Relaxed structures from a DFT study of Na on Cd's site at the Te core of the Frank partial of interstitial type in CdTe (F-43m)

They can include metastable forms and reference structures, such as a clean host or a free molecule. Learned potentials proposed many of the starting structures, and made any amorphous part.

The defect in the dipole's cell (Cd311NaTe312, charge -1), relaxed in r2SCAN:
624
Lattice="24.1519 -24.6526 0.0031 23.9229 24.6526 -0.1369 0 0 18.5481" pbc="T T T"
Cd 41.66 2.278 -0.099
Te 25.302 3.311 -0.05
Te 33.541 3.316 -0.06
Cd 28.026 4.229 -0.05
Cd 35.856 5.045 -0.054
Te 19.877 7.148 -0.062
Te 28.045 7.086 -0.08
Cd 22.597 8.016 -0.069
Cd 30.721 8.104 -0.101
Cd 38.488 9.278 -0.132
Te 22.68 10.869 -0.088
Te 30.764 10.977 -0.113
Cd 25.372 11.796 -0.099
Cd 17.388 12.182 -0.072
Cd 33.296 12.324 -0.129
Cd 28.079 15.634 -0.12
Te 28.071 18.468 -0.132
Cd 30.637 -14.792 -0.034
Te 14.685 -12.533 0.013
Te 30.63 -11.967 -0.036
Te 22.634 -11.829 -0.028
Cd 33.397 -11.36 -0.044
Cd 17.249 -11.259 -0.006
Cd 25.305 -10.857 -0.035
Te 9.503 -9.491 0.007
Te 33.351 -8.501 -0.036
Te 17.353 -8.411 0.001
Cd 12.046 -8.161 0.028
Te 25.334 -8.014 -0.034
Cd 36.127 -7.949 -0.017
Cd 19.928 -7.162 -0.022
Cd 28.039 -7.116 -0.036
Te 12.189 -5.336 0.049
Cd 6.754 -5.082 0.023
Te 36.076 -5.069 0.026
Te 19.952 -4.301 -0.02
Te 28.094 -4.263 -0.031
Cd 30.835 -3.43 -0.023
Cd 22.627 -3.306 -0.029
Te 6.734 -2.277 0.013
Cd 4.083 -1.378 0.005
Te 30.85 -0.543 0.009
Te 22.604 -0.448 -0.036
Cd 17.023 0.356 -0.046
Cd 33.578 0.351 -0.007
Cd 25.325 0.458 -0.025
Te 17.001 3.361 -0.04
Cd 19.731 4.262 -0.05
Te 11.844 8.453 -0.03
Cd 14.667 8.752 -0.038
Te 14.612 11.63 -0.043
Cd 11.66 5.668 0.146
Cd 37.741 1.983 1.086
Cd 40.494 -1.372 2.016
Te 43.114 -2.34 2.12
Cd 13.621 -1.05 2.136
Te 8.002 1.559 2.099
Cd 45.513 2.393 2.135
Te 12.849 4.077 2.137
Cd 7.802 6.023 2.148
Te 40.233 -5.807 2.188
Cd 42.986 -5.146 2.175
Te 15.983 -4.669 2.245
Te 40.35 1.412 2.211
Cd 5.342 2.396 2.223
Te 37.4 4.516 2.242
Cd 15.621 4.58 2.221
Cd 39.964 5.763 2.156
Te 32.105 7.18 2.217
Cd 26.668 8.015 2.239
Cd 34.562 8.681 2.166
Te 26.73 10.864 2.219
Te 18.633 11.075 2.244
Te 34.689 11.527 2.19
Cd 21.362 11.864 2.228
Cd 29.396 11.891 2.205
Te 21.403 14.702 2.206
Te 29.455 14.743 2.195
Cd 24.095 15.604 2.199
Cd 16.074 16.029 2.221
Cd 32.039 15.965 2.192
Te 24.099 18.435 2.178
Cd 26.753 19.422 2.184
Cd 24.133 23.233 2.157
Te 24.22 -23.251 2.277
Te 21.398 -19.443 2.296
Cd 24.029 -18.43 2.286
Te 16.014 -16.072 2.314
Te 31.934 -15.804 2.261
Te 23.968 -15.601 2.289
Cd 18.612 -14.906 2.301
Cd 26.634 -14.65 2.27
Te 34.683 -12.385 2.289
Te 18.654 -12.071 2.307
Cd 13.289 -11.753 2.334
Te 26.633 -11.814 2.283
Cd 21.267 -10.929 2.292
Cd 29.336 -10.947 2.277
Te 37.417 -9.051 2.295
Te 21.306 -8.08 2.293
Te 29.359 -8.107 2.283
Cd 15.935 -7.527 2.284
Cd 32.109 -7.367 2.276
Cd 23.977 -7.085 2.287
Te 8.207 -5.861 2.318
Te 32.134 -4.497 2.295
Te 24.018 -4.233 2.284
Cd 18.539 -3.384 2.292
Cd 26.726 -3.32 2.289
Te 2.843 -2.4 2.328
Cd 7.933 -1.188 2.318
Te 18.479 -0.498 2.279
Te 26.738 -0.465 2.291
Cd 29.465 0.432 2.324
Cd 21.183 0.474 2.276
Te 21.152 3.337 2.271
Te 29.433 3.298 2.27
Cd 23.891 4.223 2.269
Cd 32.132 4.278 2.253
Te 5.093 5.219 2.268
Te 23.964 7.076 2.251
Te 15.83 7.5 2.266
Cd 18.578 8.215 2.252
Cd 10.544 9.431 2.307
Cd 13.329 12.734 2.276
Te 13.425 -8.915 2.362
Cd 10.771 -4.569 2.36
Cd 34.917 -3.822 2.361
Te 10.815 -1.73 2.439
Te 34.885 -0.882 2.355
Cd 37.063 0.027 4.009
Te 39.044 -2.045 4.343
Cd 44.389 -1.413 4.449
Cd 11.736 5.405 4.352
Cd 38.907 -4.831 4.505
Te 3.981 1.439 4.53
Te 44.295 1.395 4.463
Te 41.392 5.077 4.485
Te 35.964 7.909 4.482
Cd 30.722 8.106 4.535
Cd 38.495 9.268 4.496
Te 22.675 10.861 4.545
Te 30.764 10.979 4.524
Cd 25.368 11.793 4.535
Cd 33.296 12.325 4.509
Te 25.419 14.636 4.516
Te 17.362 14.993 4.539
Cd 28.082 15.631 4.512
Cd 20.106 15.702 4.523
Te 20.121 18.523 4.494
Te 28.087 18.467 4.497
Cd 22.805 19.417 4.497
Te 22.862 22.245 4.472
Cd 25.495 -22.241 4.571
Te 25.313 -19.413 4.601
Cd 20.084 -18.525 4.619
Cd 27.962 -18.452 4.57
Te 20.011 -15.711 4.621
Te 27.926 -15.626 4.592
Cd 30.622 -14.798 4.551
Cd 22.645 -14.659 4.61
Te 14.699 -12.543 4.637
Te 30.628 -11.968 4.588
Te 22.634 -11.824 4.614
Cd 33.386 -11.322 4.595
Cd 17.248 -11.232 4.613
Cd 25.307 -10.858 4.603
Te 33.35 -8.475 4.6
Te 17.333 -8.383 4.601
Te 25.337 -8.014 4.607
Cd 36.131 -7.944 4.618
Cd 19.923 -7.173 4.609
Cd 28.042 -7.116 4.604
Cd 6.781 -5.106 4.627
Te 19.956 -4.311 4.593
Te 28.094 -4.263 4.61
Cd 14.671 -3.913 4.642
Cd 30.836 -3.434 4.613
Cd 22.629 -3.308 4.597
Te 6.796 -2.285 4.645
Cd 4.129 -1.375 4.633
Te 22.61 -0.451 4.587
Te 30.848 -0.546 4.648
Cd 17.075 0.411 4.612
Cd 33.574 0.353 4.632
Cd 25.33 0.455 4.605
Cd 8.849 2.312 4.609
Cd 41.644 2.278 4.561
Te 25.308 3.309 4.587
Te 33.542 3.317 4.575
Te 16.954 3.368 4.555
Cd 28.03 4.229 4.587
Cd 19.705 4.252 4.58
Te 8.944 5.137 4.585
Cd 35.855 5.053 4.58
Te 19.859 7.137 4.574
Te 28.046 7.086 4.556
Cd 22.583 8.008 4.566
Te 11.829 8.271 4.576
Cd 14.624 8.726 4.567
Te 14.586 11.597 4.594
Cd 17.364 12.156 4.559
Te 9.502 -9.487 4.652
Cd 12.021 -8.107 4.673
Te 12.122 -5.273 4.739
Te 36.08 -5.064 4.664
Te 14.558 -1.059 4.716
Te 11.634 1.77 4.951
Cd 11.482 -1.077 5.069
Cd 37.727 1.991 5.683
Cd 40.484 -1.371 6.66
Te 40.229 -5.804 6.823
Cd 42.98 -5.144 6.814
Te 43.104 -2.338 6.766
Cd 45.557 2.387 6.771
Cd 39.955 5.77 6.797
Cd 34.562 8.674 6.804
Cd 10.536 9.415 6.842
Te 34.688 11.519 6.824
Cd 29.392 11.885 6.842
Te 21.407 14.701 6.84
Te 29.444 14.735 6.834
Cd 24.099 15.603 6.833
Cd 32.026 15.955 6.834
Te 24.111 18.434 6.812
Cd 26.769 19.418 6.815
Cd 24.139 23.245 6.779
Te 24.274 -23.237 6.916
Te 21.403 -19.449 6.933
Te 29.208 -19.397 6.921
Cd 24.029 -18.429 6.916
Te 31.905 -15.708 6.903
Te 23.975 -15.6 6.927
Cd 18.604 -14.893 6.934
Cd 26.641 -14.649 6.918
Te 34.687 -12.389 6.895
Te 18.643 -12.057 6.934
Te 26.636 -11.814 6.922
Cd 29.342 -10.956 6.909
Cd 21.261 -10.927 6.932
Te 37.418 -9.047 6.93
Te 21.299 -8.077 6.93
Te 29.363 -8.112 6.92
Cd 15.963 -7.594 6.948
Cd 32.111 -7.359 6.922
Cd 23.971 -7.082 6.923
Te 16.073 -4.743 6.94
Te 32.139 -4.489 6.934
Te 24.008 -4.231 6.921
Cd 18.589 -3.378 6.916
Cd 26.718 -3.322 6.927
Te 2.85 -2.399 6.934
Te 18.528 -0.501 6.912
Te 26.731 -0.466 6.93
Cd 21.216 0.476 6.907
Te 7.658 1.391 6.934
Te 40.318 1.411 6.858
Cd 5.056 2.444 6.919
Te 21.152 3.339 6.896
Te 29.433 3.295 6.907
Cd 23.889 4.225 6.9
Cd 32.133 4.275 6.89
Cd 15.889 4.549 6.948
Te 37.396 4.511 6.876
Cd 7.724 6.148 6.89
Te 23.963 7.077 6.883
Te 32.103 7.177 6.853
Te 15.815 7.505 6.903
Cd 26.667 8.013 6.873
Cd 18.583 8.219 6.891
Te 26.725 10.862 6.854
Te 18.634 11.077 6.877
Cd 21.367 11.862 6.862
Cd 13.332 12.74 6.915
Cd 16.075 16.032 6.854
Te 16.008 -16.065 6.956
Cd 13.294 -11.777 6.95
Te 13.436 -8.942 6.963
Te 8.158 -5.873 6.973
Cd 34.922 -3.811 6.997
Cd 8.061 -1.416 7.004
Te 34.901 -0.87 6.989
Cd 29.459 0.429 6.961
Te 12.969 4.739 7.03
Cd 10.684 -4.537 7.083
Te 10.747 -1.774 7.594
Te 12.021 2.169 7.645
Cd 37.063 0.037 8.671
Te 14.512 -0.896 8.864
Cd 9.24 2.541 8.893
Te 39.037 -2.047 8.985
Cd 38.906 -4.834 9.145
Cd 44.403 -1.412 9.084
Te 44.309 1.398 9.09
Te 41.397 5.079 9.117
Te 35.965 7.905 9.12
Cd 38.488 9.279 9.138
Cd 33.296 12.316 9.144
Te 20.136 18.54 9.128
Te 28.068 18.461 9.145
Cd 22.821 19.429 9.128
Te 22.881 22.255 9.102
Te 25.296 -19.402 9.246
Cd 27.94 -18.439 9.246
Te 27.933 -15.617 9.245
Cd 30.627 -14.77 9.249
Cd 22.644 -14.663 9.247
Te 30.63 -11.949 9.239
Te 22.635 -11.827 9.248
Cd 33.398 -11.347 9.22
Cd 25.308 -10.856 9.242
Te 33.354 -8.49 9.234
Te 25.335 -8.013 9.241
Cd 28.042 -7.121 9.239
Te 28.095 -4.267 9.244
Cd 14.648 -3.74 9.173
Cd 22.628 -3.308 9.244
Te 22.606 -0.45 9.237
Cd 17.038 0.319 9.244
Cd 25.327 0.456 9.248
Cd 41.656 2.28 9.182
Te 25.305 3.31 9.22
Te 33.541 3.316 9.213
Cd 28.028 4.227 9.222
Cd 19.742 4.258 9.225
Cd 35.856 5.046 9.217
Te 9.06 5.29 9.214
Te 19.867 7.143 9.209
Te 28.045 7.085 9.192
Cd 22.589 8.013 9.199
Cd 30.721 8.102 9.171
Te 11.856 8.627 9.244
Cd 14.699 8.79 9.234
Te 22.675 10.866 9.183
Te 30.763 10.974 9.16
Te 14.641 11.665 9.229
Cd 25.369 11.793 9.172
Cd 17.418 12.202 9.2
Te 25.414 14.634 9.154
Te 17.387 15.031 9.175
Cd 28.076 15.627 9.152
Cd 20.134 15.723 9.159
Cd 25.453 -22.227 9.274
Cd 20.088 -18.519 9.253
Te 20.007 -15.706 9.252
Te 14.683 -12.532 9.281
Cd 17.248 -11.26 9.263
Te 9.505 -9.5 9.283
Te 17.352 -8.413 9.265
Cd 12.054 -8.182 9.294
Cd 36.13 -7.942 9.254
Cd 19.927 -7.164 9.251
Te 12.225 -5.359 9.315
Cd 6.759 -5.112 9.304
Te 36.078 -5.063 9.299
Te 19.953 -4.302 9.252
Cd 30.835 -3.433 9.251
Te 6.701 -2.298 9.316
Cd 4.047 -1.387 9.278
Te 30.849 -0.545 9.283
Cd 33.576 0.351 9.266
Te 3.93 1.429 9.277
Te 17.02 3.334 9.265
Cd 11.827 5.877 9.475
Cd 37.735 1.986 10.357
Cd 40.491 -1.37 11.292
Cd 42.989 -5.14 11.449
Te 43.111 -2.335 11.399
Cd 13.641 -1.018 11.419
Te 8.107 1.576 11.367
Cd 45.517 2.396 11.424
Te 12.886 4.184 11.384
Cd 39.961 5.766 11.432
Cd 34.562 8.677 11.439
Cd 24.124 23.236 11.437
Te 40.236 -5.797 11.461
Te 15.998 -4.686 11.515
Cd 8.045 -1.217 11.529
Te 40.341 1.414 11.488
Cd 5.399 2.388 11.49
Te 21.165 3.337 11.544
Te 29.433 3.296 11.544
Cd 23.901 4.225 11.542
Cd 32.132 4.276 11.527
Te 37.398 4.519 11.516
Cd 15.667 4.621 11.506
Te 5.064 5.206 11.544
Te 23.967 7.079 11.517
Te 32.104 7.178 11.49
Te 15.854 7.541 11.541
Cd 26.67 8.015 11.51
Cd 18.604 8.236 11.531
Te 26.73 10.865 11.49
Te 18.652 11.094 11.519
Te 34.689 11.521 11.464
Cd 21.381 11.875 11.506
Cd 29.396 11.887 11.479
Cd 13.341 12.754 11.547
Te 21.413 14.711 11.481
Te 29.451 14.738 11.469
Cd 24.104 15.608 11.475
Cd 32.038 15.946 11.47
Cd 16.084 16.04 11.493
Te 24.103 18.438 11.453
Cd 26.756 19.423 11.463
Te 24.226 -23.247 11.585
Te 21.399 -19.441 11.574
Cd 24.03 -18.428 11.575
Te 16.01 -16.069 11.589
Te 31.93 -15.752 11.556
Te 23.97 -15.599 11.568
Cd 18.61 -14.904 11.576
Cd 26.633 -14.644 11.565
Te 34.686 -12.332 11.569
Te 18.652 -12.069 11.58
Cd 13.29 -11.763 11.607
Te 26.635 -11.81 11.563
Cd 29.342 -10.95 11.566
Cd 21.265 -10.928 11.567
Te 37.425 -9.033 11.567
Te 13.426 -8.926 11.635
Te 21.304 -8.079 11.567
Te 29.36 -8.109 11.561
Cd 15.938 -7.542 11.554
Cd 32.11 -7.368 11.553
Cd 23.975 -7.085 11.562
Te 8.21 -5.882 11.597
Cd 10.792 -4.648 11.63
Te 32.134 -4.497 11.569
Te 24.017 -4.233 11.559
Cd 34.916 -3.821 11.635
Cd 18.546 -3.39 11.572
Cd 26.726 -3.322 11.563
Te 2.834 -2.399 11.611
Te 34.884 -0.881 11.628
Te 18.495 -0.505 11.568
Te 26.738 -0.466 11.565
Cd 29.465 0.431 11.598
Cd 21.194 0.475 11.552
Cd 7.718 6.084 11.574
Cd 10.538 9.494 11.618
Te 10.853 -1.82 11.688
Cd 37.061 0.028 13.282
Te 39.042 -2.044 13.619
Cd 11.774 5.495 13.598
Cd 44.388 -1.413 13.728
Te 44.287 1.395 13.742
Cd 38.907 -4.83 13.78
Te 4.064 1.451 13.814
Cd 41.636 2.28 13.838
Te 16.974 3.38 13.824
Te 41.391 5.08 13.759
Te 19.881 7.148 13.846
Te 28.046 7.086 13.829
Te 35.962 7.909 13.758
Cd 22.602 8.016 13.838
Cd 30.722 8.104 13.809
Cd 14.656 8.765 13.849
Cd 38.492 9.269 13.772
Te 22.689 10.871 13.822
Te 30.763 10.976 13.799
Cd 25.381 11.803 13.81
Cd 17.383 12.18 13.832
Cd 33.297 12.317 13.785
Te 25.431 14.646 13.791
Te 17.372 15.013 13.813
Cd 28.093 15.647 13.787
Cd 20.118 15.714 13.797
Te 20.126 18.532 13.768
Te 28.106 18.484 13.769
Cd 22.811 19.421 13.772
Te 22.862 22.248 13.753
Cd 25.569 -22.243 13.852
Te 25.326 -19.417 13.879
Cd 20.084 -18.523 13.897
Cd 27.977 -18.463 13.891
Te 20.008 -15.709 13.896
Te 27.935 -15.634 13.874
Cd 30.631 -14.804 13.883
Cd 22.643 -14.659 13.889
Te 14.696 -12.542 13.915
Te 30.631 -11.973 13.88
Te 22.632 -11.824 13.888
Cd 33.385 -11.315 13.893
Cd 17.246 -11.234 13.889
Cd 25.305 -10.856 13.883
Te 9.503 -9.498 13.93
Te 33.35 -8.47 13.881
Te 17.332 -8.385 13.878
Te 25.336 -8.013 13.882
Cd 36.132 -7.942 13.893
Cd 19.922 -7.175 13.885
Cd 28.042 -7.116 13.881
Cd 6.795 -5.057 13.893
Te 36.08 -5.062 13.938
Te 19.957 -4.312 13.875
Te 28.094 -4.263 13.885
Cd 14.685 -3.945 13.911
Cd 30.836 -3.435 13.889
Cd 22.63 -3.307 13.874
Te 6.837 -2.236 13.871
Cd 4.159 -1.365 13.891
Te 22.613 -0.45 13.866
Te 30.848 -0.546 13.923
Cd 17.069 0.408 13.89
Cd 33.574 0.352 13.907
Cd 25.333 0.457 13.88
Te 11.74 1.682 13.888
Te 25.31 3.311 13.863
Te 33.541 3.317 13.85
Cd 28.032 4.229 13.862
Cd 19.721 4.26 13.85
Cd 35.852 5.053 13.855
Te 8.993 5.157 13.884
Te 11.852 8.341 13.858
Te 14.602 11.634 13.865
Cd 12.027 -8.13 13.955
Te 12.133 -5.301 14.025
Te 14.581 -1.099 13.996
Cd 8.969 2.334 13.963
Cd 11.461 -1.122 14.322
Cd 37.72 1.992 14.957
Cd 40.482 -1.373 15.937
Te 43.101 -2.34 16.043
Cd 45.574 2.386 16.035
Cd 24.163 23.244 16.05
Te 40.227 -5.805 16.098
Cd 42.979 -5.146 16.089
Te 40.309 1.409 16.133
Cd 39.953 5.77 16.072
Te 32.102 7.178 16.128
Cd 26.671 8.015 16.148
Cd 34.561 8.673 16.081
Te 26.729 10.865 16.131
Te 34.689 11.517 16.103
Cd 21.393 11.889 16.138
Cd 29.394 11.887 16.117
Te 21.42 14.723 16.116
Te 29.444 14.737 16.109
Cd 24.114 15.617 16.108
Cd 16.073 16.031 16.131
Cd 32.022 15.961 16.104
Te 24.124 18.446 16.085
Cd 26.781 19.436 16.084
Te 24.29 -23.238 16.17
Te 21.409 -19.45 16.206
Cd 24.037 -18.435 16.194
Te 16.006 -16.065 16.231
Te 31.925 -15.781 16.2
Te 23.977 -15.604 16.2
Cd 18.602 -14.892 16.209
Cd 26.646 -14.657 16.199
Te 34.687 -12.406 16.183
Te 18.641 -12.056 16.211
Cd 13.294 -11.778 16.233
Te 26.636 -11.82 16.197
Cd 29.339 -10.954 16.194
Cd 21.259 -10.927 16.207
Te 37.415 -9.049 16.206
Te 21.298 -8.077 16.206
Te 29.363 -8.111 16.197
Cd 15.965 -7.601 16.228
Cd 32.11 -7.358 16.204
Cd 23.97 -7.081 16.198
Te 8.142 -5.87 16.24
Te 16.076 -4.75 16.225
Te 32.139 -4.489 16.21
Te 24.008 -4.229 16.198
Cd 18.587 -3.373 16.195
Cd 26.718 -3.319 16.201
Te 2.879 -2.385 16.199
Cd 8.026 -1.252 16.234
Te 18.526 -0.495 16.19
Te 26.731 -0.464 16.206
Cd 29.459 0.43 16.235
Cd 21.215 0.482 16.183
Cd 5.26 2.393 16.196
Te 21.153 3.344 16.173
Te 29.433 3.296 16.183
Cd 23.89 4.228 16.176
Cd 32.133 4.276 16.165
Te 37.394 4.513 16.151
Cd 15.931 4.655 16.179
Te 13.043 4.785 16.202
Te 5.106 5.224 16.19
Te 23.968 7.08 16.159
Te 15.887 7.591 16.174
Cd 18.644 8.272 16.165
Cd 10.542 9.397 16.167
Te 18.66 11.121 16.153
Cd 13.328 12.738 16.192
Te 13.436 -8.943 16.254
Cd 10.66 -4.533 16.342
Cd 34.922 -3.812 16.273
Te 34.902 -0.87 16.264
Te 7.882 1.523 16.345
Cd 7.815 6.058 16.298
Te 12.673 2.036 16.438
Te 10.717 -1.781 16.842
Cd 37.063 0.036 17.948
Te 14.504 -0.899 18.136
Te 39.035 -2.051 18.262
Te 44.311 1.394 18.349
Cd 38.904 -4.838 18.421
Cd 14.621 -3.758 18.44
Cd 44.412 -1.415 18.355
Na 10.126 1.882 18.424
Te 41.398 5.077 18.388
Te 35.965 7.905 18.397
Te 25.418 14.637 18.431
Cd 20.121 15.715 18.434
Te 20.134 18.534 18.402
Cd 22.819 19.426 18.399
Te 22.89 22.253 18.368
Cd 25.483 -22.233 18.522
Te 25.309 -19.408 18.517
Cd 20.089 -18.521 18.523
Cd 27.968 -18.473 18.502
Te 20.007 -15.708 18.524
Te 27.94 -15.639 18.513
Cd 22.644 -14.665 18.516
Te 3.954 1.433 18.509
Te 9.011 4.847 18.486
Te 17.375 15.016 18.451
